Simulation summary

amorphous InGaZnO4, Ga atom (neighbours O at 1.82, 1.84, 1.86 and 1.92 Å; nearest metal Ga at 2.82 Å), defect-free, quenched sample 3 by LAK ΔSCF on r²SCAN geometries (remark: not checked against measurements; a learned potential made the glass) => Ga 2p chemical shift in binding energy, referenced to the average of all Ga sites in the defect-free film -0.28 eV
amorphous Ga2O3, Ga atom (with a share of the trapped electrons; neighbours O at 1.87, 1.91 and 1.95 Å; nearest metal Ga at 2.52 Å; 1.26 Å from the defect) at an O vacancy (charge 0; the missing O was bonded to 3 Ga; nearest metals Ga at 1.3 Å, Ga at 1.7 Å, Ga at 2.4 Å, Ga at 3.3 Å and Ga at 3.7 Å) by HSE06 ΔSCF on r²SCAN geometries (remark: not checked against measurements; a learned potential made the glass) => Ga 2p chemical shift in binding energy, referenced to the average of all Ga sites in the defect-free film -0.28 eV
amorphous In-Ga-Zn oxide (In:Ga:Zn = 1:3:2), Ga atom (neighbours O at 1.80, 1.82, 1.86 and 2.00 Å; nearest metal Ga at 3.02 Å; 2.46 Å from the defect) at interstitial H (charge +1; as a hydroxyl; nearest metals Ga at 2.5 Å, Ga at 2.6 Å, In at 2.9 Å, In at 3.3 Å and Zn at 3.5 Å) by HSE06 ΔSCF on r²SCAN geometries (remark: not checked against measurements; a learned potential made the glass; without the cell's charged background, about 0.2 eV higher per unit of positive charge) => Ga 2p chemical shift in binding energy, referenced to the average of all Ga sites in the defect-free film 0.62 eV
α-gallium(III) nitride, F interstitial defect, charge -1, atom: Ga with 4 N at 1.97 to 2.02 Å and 1 F at 1.98 Å, 2.0 Å from the defect by PBEsol ΔSCF on r²SCAN geometries (remark: such values missed their lab check, which had only other elements) => Ga 2p binding energy shift with respect to the pristine bulk -0.52 eV